Computed values

## BeSnSi2As4 [I-4]
r2SCAN results
DOS within ~0.2 eV of EF: 0.511 states/eV per atom

## Co7Cu [Fm-3m], same cell size and shape as Pd7Cu
PBEsol results
DOS within ~0.2 eV of EF: 1.640 states/eV per atom
degree of spin polarisation around EF: -77.69 %
Hill shear modulus: 27.55 GPa
Young's modulus (Voigt–Reuss–Hill average): 62.71 GPa
single-crystal elastic constant C11: 51.21 GPa
single-crystal elastic constant C12: 17.73 GPa

## ZrNb2Ti3Ge2Si [Amm2], +1.2% biaxial strain in the (010) plane
LDA results
DOS within ~0.2 eV of EF: 0.363 states/eV per atom

## FeRh4ZnIn2 [P4/mmm]
rVV10 results
DOS within ~0.2 eV of EF: 0.309 states/eV per atom
degree of spin polarisation around EF: -39.12 %
Hill shear modulus: 63.18 GPa
Young's modulus (Voigt–Reuss–Hill average): 167.9 GPa
single-crystal elastic constant C11: 259.5 GPa
single-crystal elastic constant C12: 96.79 GPa

## Nb3Zr3VBi2 [P-62m]
HSE06 results
DOS within ~0.2 eV of EF: 0.689 states/eV per atom

## Nb5CN4 [R-3m], at p = 1.5 GPa
r2SCAN results
remark: doubtful
DOS within ~0.2 eV of EF: 0.440 states/eV per atom

## Y2CoPt [P4/mmm], same cell size and shape as Y2CoNi
v2-sregTM results
DOS within ~0.2 eV of EF: 0.431 states/eV per atom
mean magnitude of the group velocity on the Fermi surface: 6.194 10⁵ m/s
degree of spin polarisation around EF: 31.21 %
largest local magnetic moment (spin contribution): 1.233 μ_B

## Pt3SeS3Te2 [P3m1]
SCAN results
DOS within ~0.2 eV of EF: 0.222 states/eV per atom

## PtNi7 [P-6m2], +1.5% [11-20] uniaxial strain
BLYP results
DOS within ~0.2 eV of EF: 1.892 states/eV per atom
degree of spin polarisation around EF: -80.13 %
largest local magnetic moment (spin contribution): 0.673 μ_B

## ZrPdAuIn [F-43m], biaxially strained by +2% in the (111) plane, cell otherwise fixed
vdW-DF-C09 results
DOS within ~0.2 eV of EF: 0.461 states/eV per atom
mean magnitude of the group velocity on the Fermi surface: 5.650 10⁵ m/s

## CuAg2N [C2/m]
HSE06 results
DOS within ~0.2 eV of EF: 0.111 states/eV per atom

## LaVO3 (lanthanum vanadite) [Imma]
PBEsol results
DOS within ~0.2 eV of EF: 0.748 states/eV per atom
Hill shear modulus: 43.98 GPa
Young's modulus (Voigt–Reuss–Hill average): 122.4 GPa
largest local magnetic moment (spin contribution): 1.087 μ_B
ν (Hill average): 0.392
aggregate compressional wave velocity VP: 6.001 km s⁻¹
expt.: LaVO3 (phase not stated): ordered moment = 1.3 μB (for V, C-type antiferromagnetic phase, approximate)